DFT results

[r2SCAN meta-GGA] RbTiPBr2 in P-6m2: electronic density of states near the Fermi level (within about 0.2 eV) = 0.241 states/eV per atom
[MS2] omega-hafnium metal, (0001) facet, slab thickness = 16.2 Å: E_vac − EF = 3.31 eV; vs expt.: Hf (P63/mmc): work function 3.53 eV (thermal work function, thermionic)
[GGA-PBE] rock-salt zirconium(III) nitride, (110) facet, slab thickness = 6.5 Å: nearest-neighbor distance averaged over all atoms = 2.180 Å, slab thickness between the outermost nuclei = 4.696 Å, minimum interatomic distance = 2.163 Å
[r2SCAN meta-GGA] Al3NP2 in Pm: heat of formation = -0.83 eV per atom
[GGA-PBEsol] TaNbAl6 in C2/m, (010) facet, slab thickness = 3.8 Å: E_vac − EF = 4.25 eV
[r2SCAN+D3(BJ)] 3C-SiC in F-43m, (110) surface, 6.2 Å film, hydrogen-capped (remark: doubtful: it includes the strain energy of another functional's geometry): γ (relative to bulk and molecular H2) = 0.130 J/m^2
[GGA-PBE] TaNbAs2O10 in Pm, neutral O vacancy (site 1 of 10), 28-atom cell: mean outward displacement of first-shell atoms from the defect site = 0.223 Å, maximum change in position of a host atom = 1.647 Å
[PET-OMat-S (machine-learned potential)] HfVSe4 in P2/m (remark: doubtful: it includes the strain energy of another functional's geometry): heat of formation = -0.94 eV per atom
[GGA-PBE] L12 Fe3Ga, (111) facet, slab thickness = 4.2 Å: electronic density of states near the Fermi level (within about 0.2 eV) = 1.137 states/eV per atom, largest on-site spin moment = 2.582 Bohr magnetons
[DFT-LDA] dizirconium silicide in I4/mcm, (100) facet, slab thickness = 6.6 Å: E_vac − EF = 3.05 eV
[GGA-PBEsol] MgZnSe2 in R3m: calculated largest Eg near the Fermi energy = 1.563 eV, calculated energy gap between occupied and unoccupied states = 1.563 eV
[GGA-PBE] Ni2In3 in P-3m1, (0001) facet, slab thickness = 5.3 Å: E_vac − EF = 4.12 eV